When In at the Σ7 (21-30)[0001] symmetric tilt grain boundary in hcp Ru (substituting for Ru 2.3 Å from the boundary plane, one solute atom per 0.61 nm²) is calculated with r2SCAN meta-GGA (remark: this method missed its lab check), the segregation energy from substitutional solution in bulk ruthenium (negative when the solute is bound) is -0.85 eV.